DFT results

HSE06-D3(BJ)//r²SCAN+rVV10 gives the reaction O-SnCl3* + NH3 → O-SnCl2(NH2)* + HCl (co-reactant's ligand exchange; following O-H* + SnCl4 → O-SnCl3* + HCl; the grafted Sn is bonded to one O of the surface) on hydroxylated α-cristobalite SiO2(101) (single silanols, 4.9 OH/nm²) (1.63 nm² cell) a theoretical thin-slab Eg including surface states prior to reaction of 5.32 eV, a highest occupied level of the slab relative to the vacuum level before the reaction of -8.92 eV, an energy of the slab's lowest unoccupied state relative to the vacuum level before reaction of -3.60 eV, a theoretical thin-slab band gap including surface states at the transition state of 5.76 eV, a theoretical E_gap (thin slab, incl. surface states, after reaction, any gas product removed) of 5.67 eV and an E_HOMO (slab, vs. vacuum, after reaction, any gas product removed) of -8.57 eV. HSE06-D3(BJ)//r²SCAN+rVV10 gives the reaction Si-H* + Cu(hfac)(vtms) → Si-Cu(vtms)* + Hhfac (ligand exchange on a hydrogen-ended surface; vtms = vinyltrimethylsilane) on Si(100)-(2×1):H (one H per dimer atom) (1.18 nm² cell) (remark: its k-points omit Γ, so the gap may be too wide) a theoretical thin-slab Eg including surface states prior to reaction of 2.12 eV, a highest occupied level of the slab relative to the vacuum level before the reaction of -5.50 eV, an energy of the slab's lowest unoccupied state relative to the vacuum level before reaction of -3.38 eV, a theoretical E_gap (thin slab, incl. surface states, after reaction, any gas product removed) of 2.12 eV, an E_HOMO (slab, vs. vacuum, after reaction, any gas product removed) of -4.36 eV and a lowest unoccupied orbital energy of the slab on the vacuum scale after the step, once any gaseous product has left of -2.24 eV. HSE06-D3(BJ)//r²SCAN+rVV10 predicts that the etch step (*N)3Si(OH) + H2O(g) → (*N)2Si(OH)2 + *NH (H2O breaking the Si-N back bond, with a neighbouring group of the surface as the proton's relay) on amorphous Si3N4 with 4.3 NH2 and 4.3 NH per nm² (at the Si that starts bonded to O at 1.65, N at 1.73, N at 1.78 and N at 1.79 Å, whose 1.73 Å bond breaks, 1.16 nm² cell) (remark: one patch of a glass that a learned potential made; one site of one small amorphous model; the surface is metastable, as it has a lower form) has a theoretical Eg of the thin slab before reaction, surface states included of 4.40 eV, a highest occupied level of the slab relative to the vacuum level before reaction of -5.23 eV and a slab LUMO energy vs. vacuum before the reaction step of -0.84 eV. HSE06-D3(BJ)//r²SCAN+rVV10 gives the etch step (*Ge)3GeH + CF3(g) → (*Ge)3Ge• + CHF3(g) (CF3• taking H) on (111) surface of germanium with every outermost atom terminated by a single hydrogen atom (1.25 nm² cell) (remark: its k-points omit Γ, so the gap may be too wide) a theoretical Eg of the thin slab before reaction, surface states included of 1.82 eV, a highest occupied level of the slab relative to the vacuum level before reaction of -4.87 eV, a slab LUMO energy vs. vacuum before the reaction step of -3.05 eV, a theoretical gap between the highest occupied and lowest unoccupied levels of the thin slab, surface states included, after the step and loss of any gaseous product of 0.90 eV, a vacuum-aligned highest occupied level of the product slab, free of gaseous products of -4.87 eV and a bottom of the slab's unoccupied states relative to vacuum at the end of the step, with any evolved gas removed of -3.97 eV. HSE06-D3(BJ)//r²SCAN+rVV10 gives the reaction F* + H* → HF(g) (recombinative desorption) at the two atoms of one dimer (Ge-F and Ge-H) on otherwise Cl-passivated Si(001)-(2 × 1) surface (2.36 nm² cell) (remark: its k-points omit Γ, so the gap may be too wide) a theoretical thin-slab Eg including surface states prior to reaction of 2.30 eV, a highest occupied level of the slab relative to the vacuum level before the reaction of -6.71 eV, an energy of the slab's lowest unoccupied state relative to the vacuum level before reaction of -4.42 eV, a theoretical thin-slab band gap including surface states at the transition state of 2.27 eV, a theoretical E_gap (thin slab, incl. surface states, after reaction, any gas product removed) of 1.65 eV and an E_HOMO (slab, vs. vacuum, after reaction, any gas product removed) of -6.52 eV.